Calculated properties

| compound | space group | system | functional | bulk modulus B [GPa] | expt. |
|---|---|---|---|---|---|
| Ti2NbB6 | R-3m, no. 166 | - | PET-OMAD-S (machine-learned potential) | 231 | - |
| TaNbN | P4/nmm, no. 129 | - | DFT (r2SCAN) | 270 | - |
| zinc-blende boron phosphide | F-43m, no. 216 | - | DFT-PBEsol | 169 | bulk modulus = 173 GPa |
| BeZn2S3 | P3m1, no. 156 | - | PET-OMat-S+D3(BJ) (machine-learned potential) | 82 | - |
| WTiN | R3m | - | SevenNet-l3i5 (machine-learned potential) | 236 | - |
| LiBSnO4 | I-4, no. 82 | - | PET-OMat-S (machine-learned potential) | 77 | - |
| Sc2AlN3 | I4/mmm | +4.5% uniaxial strain along [001] | DFT-PBEsol | 189 | - |
| Ru2AlSi | P4/mmm | 1 + 1 superlattice | SevenNet-0 (machine-learned potential) | 242 | - |